First-principles data

When CrF2 in P21/c (-1.2% biaxial strain in the (100) plane) is calculated with r²SCAN+rVV10, the net magnetization is 1.33 Bohr magnetons per atom.